Calculated properties

Formula  Space group  System  Functional  Remark  RPBE-calculated oxygen adsorption energy ΔE_O* [eV]  ΔE_ads(CO) at the RPBE level [eV]  RPBE adsorption energy difference ΔE_O − ΔE_CO [eV]
NiZn2  Pnma  (012) surface  RPBE  relaxed again to a volume 8% larger than its try's  0.07  -1.31  1.38